First-principles data

compound, space group, system, theory, remark, a_iso(¹⁷O) [MHz], A_dip(¹⁷O) (A∥ = A_iso + 2A_dip) [MHz], ¹⁷O quadrupolar coupling constant CQ [MHz], η, local spin population from Voronoi analysis [electrons], integrated s spin density inside the atomic PAW sphere [electrons]
monoclinic HfO2, P21/c, "Br on O's site, charge +2, spin 1/2, on the O site with 3 Hf at a mean 2.08 Å, about C1 symmetry, nucleus: O with 3 Hf at 2.12 to 2.30 Å and 1 Br at 2.34 Å, with the most spin", HSE06, this charge is never the stable one, -52.6, -92.7, -9.11, 0.18, 0.570, 0.010